Calculated properties

HSE06 without dispersion (on r²SCAN+rVV10's structures) predicts that BaSb2F12 in P-1 (scheme: MBD-FI, parts: layers) has an exfoliation energy per unit area from dispersion-uncorrected HSE06 of -4.1 meV/Å^2.
HSE06 without dispersion (on r²SCAN+D4's structures) predicts that Sb4As2Te3 in P-3m1 (scheme: MBD-FI, parts: layers) has an exfoliation energy per unit area from dispersion-uncorrected HSE06 of 1.2 meV/Å^2.
HSE06 without dispersion (on r²SCAN+rVV10's structures) gives rhombohedral Bi2Te3 in R-3m (scheme: MBD-FI, parts: layers) an exfoliation energy per unit area from dispersion-uncorrected HSE06 of 1.5 meV/Å^2.